{"formula": "a-InGaZnO (In:Ga:Zn = 1:1:4)", "case": "H atom (neighbours Zn at 1.71 Å (which has 3 O), In at 1.98 Å (5 O); nearest O at 2.46 and 2.57 Å) at interstitial H (charge 0; as H on metal; nearest metals Zn at 1.7 Å, In at 2.0 Å, Zn at 2.7 Å, In at 2.8 Å and Zn at 3.2 Å)", "xc": "LAK on r2SCAN geometries", "remark": "a learned potential made the glass; the structure isn't a minimum in HSE06; this form is never the stable one in HSE06", "isotropic ¹H HFCC [MHz]": 368, "weakest principal hyperfine coupling to the hydrogen-1 nucleus [MHz]": 367, "principal ¹H hyperfine coupling constant of intermediate magnitude [MHz]": 368, "largest-magnitude eigenvalue of the ¹H hyperfine matrix [MHz]": 369}
{"formula": "reduced-density amorphous InGaZnO₄ (ρ = 5.53 g cm⁻³)", "case": "H atom (neighbours Zn at 1.75 Å (which has 2 O), Zn at 1.77 Å (3 O); nearest O at 2.61 and 2.91 Å) at an O vacancy holding two H (charge +1; as two H on metals; the missing O was bonded to 1 Ga and 2 Zn; nearest metals Zn at 1.8 Å, Ga at 2.2 Å, Zn at 2.5 Å, Zn at 3.3 Å and Ga at 3.7 Å)", "xc": "r²SCAN", "remark": "a learned potential made the glass; the structure isn't a minimum in HSE06; this form is never the stable one in HSE06", "isotropic ¹H HFCC [MHz]": 434, "weakest principal hyperfine coupling to the hydrogen-1 nucleus [MHz]": 433, "principal ¹H hyperfine coupling constant of intermediate magnitude [MHz]": 434, "largest-magnitude eigenvalue of the ¹H hyperfine matrix [MHz]": 436}
{"formula": "amorphous ternary oxide containing indium and zinc in a mole ratio of 1 to 3", "case": "H atom (neighbours Zn at 1.71 Å (which has 4 O), Zn at 2.13 Å (4 O); nearest O at 2.48 and 2.51 Å) with the most spin in its sphere at interstitial H (charge 0; as H on metal; nearest metals Zn at 1.7 Å, Zn at 2.1 Å, Zn at 2.5 Å, Zn at 2.8 Å and Zn at 3.1 Å)", "xc": "r²SCAN", "remark": "a learned potential made the glass; the structure isn't a minimum in HSE06; this form is never the stable one in HSE06", "isotropic ¹H HFCC [MHz]": 783, "weakest principal hyperfine coupling to the hydrogen-1 nucleus [MHz]": 781, "principal ¹H hyperfine coupling constant of intermediate magnitude [MHz]": 783, "largest-magnitude eigenvalue of the ¹H hyperfine matrix [MHz]": 784}
{"formula": "a-InGaZnO (In:Ga:Zn = 1:1:2)", "case": "H atom (neighbours Zn at 1.69 Å (which has 3 O), Zn at 1.74 Å (4 O), In at 2.42 Å (4 O); nearest O at 2.71 and 2.74 Å) at an O vacancy holding one H (charge 0; as H on metal; the missing O was bonded to 1 In and 3 Zn; nearest metals Zn at 1.7 Å, In at 1.9 Å, Zn at 2.1 Å, Zn at 2.6 Å and Zn at 3.5 Å)", "xc": "HSE06 on r2SCAN geometries", "remark": "not checked against measurements; a learned potential made the glass; it may ionize in a larger cell; this form is never the stable one in HSE06", "isotropic ¹H HFCC [MHz]": 114, "weakest principal hyperfine coupling to the hydrogen-1 nucleus [MHz]": 109, "principal ¹H hyperfine coupling constant of intermediate magnitude [MHz]": 110, "largest-magnitude eigenvalue of the ¹H hyperfine matrix [MHz]": 122}
{"formula": "amorphous ternary oxide containing gallium and zinc in a mole ratio of 5 to 1", "case": "H that isn't a hydroxyl's at an O vacancy holding one H (charge 0; with one electron trapped on metals)", "xc": "HSE06 on r2SCAN geometries", "remark": "not checked against measurements; a learned potential made the glass; such forms are almost never the stable ones; some sites may ionize in a larger cell; some sites aren't minima in HSE06", "mean ¹H Fermi contact hyperfine coupling across 21 sites [MHz]": 87, "lowest ¹H Fermi contact hyperfine coupling among 21 sites [MHz]": -1, "maximum ¹H Fermi contact term among 21 sites [MHz]": 258, "SD (1σ) of ¹H a_iso over 21 sites [MHz]": 75, "isotropic ¹H hyperfine coupling (mean over the 3 sites where it's bonded to 1 Ga) [MHz]": 36, "isotropic ¹H hyperfine coupling (mean over the 13 sites where it's bonded to 2 Ga) [MHz]": 99}
{"formula": "amorphous ternary oxide containing indium and zinc in a mole ratio of 1 to 5", "case": "H atom (neighbours Zn at 1.67 Å (which has 4 O), Zn at 1.73 Å (4 O); nearest O at 2.18 and 2.38 Å) with the most spin in its sphere at interstitial H (charge 0; as H on metal; nearest metals Zn at 1.7 Å, Zn at 1.7 Å, Zn at 2.6 Å, Zn at 2.8 Å and Zn at 2.9 Å)", "xc": "r²SCAN", "remark": "a learned potential made the glass; this form is never the stable one in HSE06", "isotropic ¹H HFCC [MHz]": 671, "weakest principal hyperfine coupling to the hydrogen-1 nucleus [MHz]": 670, "principal ¹H hyperfine coupling constant of intermediate magnitude [MHz]": 670, "largest-magnitude eigenvalue of the ¹H hyperfine matrix [MHz]": 672}
{"formula": "amorphous ternary oxide containing gallium and zinc in a mole ratio of 1 to 1", "case": "H atom (neighbours Zn at 1.76 Å (which has 4 O), Zn at 1.89 Å (4 O); nearest O at 2.27 and 2.30 Å) with the most spin in its sphere at interstitial H (charge 0; as H on metal; nearest metals Zn at 1.8 Å, Zn at 1.9 Å, Ga at 2.5 Å, Ga at 3.2 Å and Zn at 3.5 Å)", "xc": "LAK on r2SCAN geometries", "remark": "a learned potential made the glass; the structure isn't a minimum in HSE06; this form is never the stable one in HSE06", "isotropic ¹H HFCC [MHz]": 800, "weakest principal hyperfine coupling to the hydrogen-1 nucleus [MHz]": 797, "principal ¹H hyperfine coupling constant of intermediate magnitude [MHz]": 800, "largest-magnitude eigenvalue of the ¹H hyperfine matrix [MHz]": 802}
{"formula": "amorphous ternary oxide containing indium and gallium in a mole ratio of 1 to 5", "case": "H atom (neighbours Ga at 1.57 Å (which has 3 O), Ga at 1.76 Å (4 O); nearest O at 2.29 and 2.52 Å) at an O vacancy holding one H (charge 0; as H on metal; the missing O was bonded to 3 Ga; nearest metals Ga at 1.7 Å, Ga at 1.8 Å, Ga at 2.2 Å, Ga at 3.4 Å and Ga at 3.5 Å)", "xc": "r²SCAN", "remark": "not checked against measurements; a learned potential made the glass; it may ionize in a larger cell; this form is never the stable one in HSE06", "isotropic ¹H HFCC [MHz]": 15.2, "weakest principal hyperfine coupling to the hydrogen-1 nucleus [MHz]": 13.8, "principal ¹H hyperfine coupling constant of intermediate magnitude [MHz]": 14.0, "largest-magnitude eigenvalue of the ¹H hyperfine matrix [MHz]": 17.8}
{"formula": "amorphous In-Ga-Zn oxide (In:Ga:Zn = 5:1:6)", "case": "H atom (neighbours Zn at 1.71 Å (which has 4 O); nearest O at 2.17 and 2.43 Å) with the most spin in its sphere at an O vacancy holding two H (charge +1; as two H on metals; the missing O was bonded to 2 In and 1 Ga; nearest metals Ga at 1.7 Å, In at 2.1 Å, Zn at 3.1 Å, In at 3.3 Å and Zn at 3.3 Å)", "xc": "HSE06 on r2SCAN geometries", "remark": "a learned potential made the glass; the structure isn't a minimum in HSE06; this form is never the stable one in HSE06", "isotropic ¹H HFCC [MHz]": 967, "weakest principal hyperfine coupling to the hydrogen-1 nucleus [MHz]": 963, "principal ¹H hyperfine coupling constant of intermediate magnitude [MHz]": 968, "largest-magnitude eigenvalue of the ¹H hyperfine matrix [MHz]": 970}
{"formula": "a-InGaZnO (In:Ga:Zn = 1:4:1)", "case": "H atom (neighbours Ga at 1.65 Å (which has 3 O), Ga at 1.88 Å (3 O); nearest O at 2.63 and 2.76 Å) at an O vacancy holding one H (charge 0; as H on metal; the missing O was bonded to 2 Ga and 1 Zn; nearest metals Ga at 1.7 Å, Ga at 2.0 Å, Zn at 2.2 Å, Ga at 3.3 Å and Ga at 3.3 Å)", "xc": "HSE06 on r2SCAN geometries", "remark": "not checked against measurements; a learned potential made the glass; it may ionize in a larger cell; this form is never the stable one in HSE06", "isotropic ¹H HFCC [MHz]": 85, "weakest principal hyperfine coupling to the hydrogen-1 nucleus [MHz]": 71.0, "principal ¹H hyperfine coupling constant of intermediate magnitude [MHz]": 73.0, "largest-magnitude eigenvalue of the ¹H hyperfine matrix [MHz]": 110}
{"formula": "amorphous In-Zn oxide (In:Zn = 1:2)", "case": "H atom (neighbours Zn at 1.76 Å (which has 4 O), Zn at 1.77 Å (5 O); nearest O at 2.29 and 2.39 Å) with the most spin in its sphere at an O vacancy holding two H (charge +1; as two H on metals; the missing O was bonded to 2 In and 2 Zn; nearest metals Zn at 1.9 Å, In at 2.1 Å, In at 2.3 Å, Zn at 3.0 Å and Zn at 3.4 Å)", "xc": "r²SCAN", "remark": "a learned potential made the glass; this form is never the stable one in HSE06", "isotropic ¹H HFCC [MHz]": 767, "weakest principal hyperfine coupling to the hydrogen-1 nucleus [MHz]": 765, "principal ¹H hyperfine coupling constant of intermediate magnitude [MHz]": 767, "largest-magnitude eigenvalue of the ¹H hyperfine matrix [MHz]": 769}
{"formula": "amorphous In-Zn oxide (In:Zn = 1:1)", "case": "H that isn't a hydroxyl's at interstitial H (charge 0; with a neutral H atom or a hole on O)", "xc": "HSE06 on r2SCAN geometries", "remark": "a learned potential made the glass; such forms are almost never the stable ones; most sites ionize in HSE06", "mean ¹H Fermi contact hyperfine coupling across 10 sites [MHz]": 793, "lowest ¹H Fermi contact hyperfine coupling among 10 sites [MHz]": 615, "maximum ¹H Fermi contact term among 10 sites [MHz]": 920, "SD (1σ) of ¹H a_iso over 10 sites [MHz]": 109}